Simulation summary

At the r2SCAN+rVV10//rev-vdW-DF2 level, P2* on Al/Rh-terminated RhAl(110) (remark: the same calculation in rev-vdW-DF2 missed its lab check; an adsorbate's atoms are at most weakly bonded to each other) shows a formation energy (against PH3(g) and H2(g)) of -2.07 eV.
According to r2SCAN on r2SCAN+rVV10 geometries, a C atom (in C4H9O; bonded to 2 H and 2 C; one of 2 alike) of reacted butanal (turned into C4H9O (with H from the slab, on Si)) on Si0.5Ge0.5(100)-(2×1), with one H on each dimer atom (coverage 0.82 per nm²) (remark: one random arrangement of the alloy; other products may be lower) has a Bader charge of C (ground state) of -0.02 e, a Bader charge of C (with the core hole, counting its charge) of -1.09 e, an adsorbate's gain of Bader electrons with the core hole (which overstates the charge transfer) of 0.11 and a range of the initial-state C 1s shifts over the like atoms (highest less lowest) of 0.11 eV.
At the r2SCAN+rVV10 level, one Y atom on unsupported monolayer h-BN with one missing N atom (binding site reached from above, in-plane periodic sheet, 71 atoms per cell excluding the adatom) shows a highest filled level relative to the vacuum (on the atom's side) of -3.40 eV and a lowest empty level relative to the vacuum (on the atom's side) of -2.61 eV.
According to rev-vdW-DF2, an ordered monolayer of the thiol C6H6S (R-SH → RS* + ½ H2, R = phenyl) on clean tantalum (110) surface (coverage 4.35 molecules nm⁻², 2 per surface cell) (remark: this kind of calculation missed its lab check; such changes were mostly too negative) has a change in work function on coating of -2.09 eV.